Simulation summary

Task: estimate the an optimally tuned hybrid (PBE-based, with a spin-orbit correction) result for B$_6$AsP$_5$ (No. 157).
Answer: calculated E$_g$,dir − E$_g$,fund (OT hybrid functional) 0.00 eV

Task: estimate the DFT-r2SCAN result for Mg$_2$Ti$_2$C (No. 164).
Answer: formation energy -0.45 eV atom⁻¹

Task: estimate the r²SCAN+rVV10 result for Sr$_2$NCl (No. 166).
Answer: ρ 4.11 g/cc, ΔE vs. competing phases -100 meV atom⁻¹ and cohesive energy (E$_{coh}$) 4.25 eV atom⁻¹

Task: estimate the DFT-r2SCAN result for LaGaSe$_3$ (No. 62).
Answer: magnetic moment 0.00 μB per atom

Q: What does HSEsol give for Mg6Zn16InGaTe24 (P1) (no spin)?
A: The formation energy is -0.63 eV atom⁻¹.

Task: estimate the DFT-r2SCAN result for the (0001) facet of Ca$_5$Si$_3$ (No. 193).
Answer: surface formation energy 0.63 J m⁻²

Task: estimate the DFT-r2SCAN result for Na$_2$PdSe$_2$ (No. 36).
Answer: ε$_∞$ (r2SCAN) 7.38

Task: estimate the r²SCAN+rVV10 result for the (12-32) surface of alpha-GeTe (R3m).
Answer: surface formation energy 0.45 J m⁻²

Task: estimate the DFT-r2SCAN result for TiTa$_2$C$_2$ (No. 15).
Answer: γ (most stable face and termination, C-rich limit) 2.09 J m⁻² and C-rich-limit work function ϕ of the energetically favoured termination of the easiest-to-form face 4.02 eV

Q: What does DFT-r2SCAN give for LiCuAl (P-3m1)?
A: The formation energy is -0.14 eV atom⁻¹.

Q: What does DFT-HSE06 give for Y2MgZrO6 (P21/c)?
A: The calculated smallest direct band-gap energy E$_g$,dir is 6.37 eV.

Task: estimate the DFT-r2SCAN result for the (21$\bar{1}$) facet of Ti$_5$Re$_2$O$_{14}$ (No. 14).
Answer: E$_{vac}$ − E$_{VBM}$ 5.66 eV

Task: estimate the HSEsol result for Zn$_{15}$InGe$_{15}$BiSb$_{32}$ (No. 1).
Answer: volume 28.6 A^3/atom

Task: estimate the r²SCAN+U+rVV10 result for Sr2CuO2I2 (I4/mmm).
Answer: calculated band gap 1.02 eV

In the lab, PbO2 (β, P42/mnm) shows an optical gap of 1.7 eV.
Task: estimate the DFT-HSE06 result for PbO2 (I4/m).
Answer: calculated band gap 1.48 eV

Task: estimate the r²SCAN+rVV10 result for Bi12O16(AsO4) (I23).
Answer: weighted surface energy γ̄ (Wulff shape) 0.68 J m⁻², Wulff shape flatness 1, elongation of the Wulff polyhedron 1, equilibrium morphology sphericity 0.98 and 5 nm particle formation energy -1.279 eV atom⁻¹

Q: What does DFT-r2SCAN give for Mo$_4$Zn$_3$Al$_8$Si (No. 123)?
A: The formation energy is -0.26 eV atom⁻¹.

Task: estimate the DFT-HSE06 result for SnGeTeS (P63mc).
Answer: calculated smallest direct band-gap energy E$_g$,dir 0.63 eV and calculated E$_{gap}$ with SO coupling 0.17 eV

Q: What does DFT-r2SCAN give for Bi$_8$Sc$_7$Ir(BO$_3$)$_{16}$ (No. 148)?
A: The formation energy is -2.52 eV atom⁻¹.

Q: What does DFT-PBEsol give for Co$_2$Ni$_3$Pt$_6$ (No. 139)?
A: The magnetic moment is 0.73 μB per atom.

Q: What does r²SCAN+rVV10 give for CsBiO$_2$ (No. 57)?
A: The calculated smallest direct band-gap energy E$_g$,dir is 3.10 eV.

Task: estimate the DFT-r2SCAN result for Nb$_{12}$InSi$_4$C$_6$Bi (No. 174).
Answer: incompressibility 191 GPa

Task: estimate the r²SCAN+rVV10 result for MnIn$_{18}$Ga$_{17}$As$_{35}$Se (No. 6).
Answer: maximum atomic magnetic moment μ$_{max}$ 4.13 μB

Task: estimate the DFT-r2SCAN result for Li2YGe2 (I4/mmm).
Answer: calculated band gap 0.00 eV

Q: What does r²SCAN+rVV10 give for CsLiLa$_2$Th$_5$Sb$_8$ (No. 156)?
A: The volume is 34.0 A^3/atom.

Task: estimate the DFT-r2SCAN result for BaLa$_3$Ru$_7$IrB$_8$ (No. 2).
Answer: volume 15.3 A^3/atom

Q: What does the study of a defect (r²SCAN, against HSE06's band edges) give for P on S's site in defect chalcopyrite CdGa2S4 (I-4)?
A: The energy of formation of the defect with the Fermi energy at the gap centre, in the growth limit that favours it is 1.41 eV.

Task: estimate the r²SCAN+rVV10 result for zinc-blende GeSi (F-43m).
Answer: surface energy γ of the (001) face with its energetically favored termination 1.30 J m⁻² and work function of the most stable (001) termination 4.86 eV

Task: estimate the TASK result for diopside (CaMgSi$_2$O$_6$).
Answer: calculated band gap 7.69 eV

Q: What does DFT-r2SCAN give for CsTi$_2$OTe$_2$ (No. 123)?
A: The ρ is 5.37 g/cc, the ΔE vs. competing phases is -16 meV atom⁻¹, the cohesive energy (E$_{coh}$) is 4.60 eV atom⁻¹ and the density of states at the Fermi energy is 0.31 per eV per atom.

Task: estimate the DFT-r2SCAN result for ScTi7N8 (Fm-3m).
Answer: volume 9.7 A^3/atom

Q: What does DFT-r2SCAN give for the (10$\bar{1}$0) facet of Al$_3$BC$_3$ (No. 165)?
A: The surface formation energy is 1.88 J m⁻².